Calculated properties

β-Si$_3$N$_4$(0001) with NH$_2$ and NH coverages of 6.0 and 6.0 nm⁻², etch step (*N)Si(OH)3 + H2O(g) + H2O(g) → *NH + H2O(g) + Si(OH)4(g) (H2O breaking the last Si-N back bond, with a second H2O as the proton's relay; once the site has reacted with 2 H2O), computational cell spanning 1.50 nm² in the surface plane by r²SCAN+rVV10 => length of the newly formed N–H bond in the product 1.01 Å